- two-step thermal ALD of Rh on Rh(100), with a [RhCl(PF3)2]2 dose followed by a NH3 dose, doses: 10 Pa for 2 s then 100 Pa for 10 s, with 5 s purges: a mean-field microkinetic model on RPBE//rev-vdW-DF2 (worse than guessing on published processes) (remark: this model missed its lab check; depends on steps whose barriers are unknown; saturation is unsure, as dense layers rebuild the surface; no growth of Rh; that may be false, as this functional puts deposition too far uphill) net Rh growth per cycle at 100 °C 0.032 atoms/nm², net Rh growth per cycle at 200 °C 0.075 atoms/nm²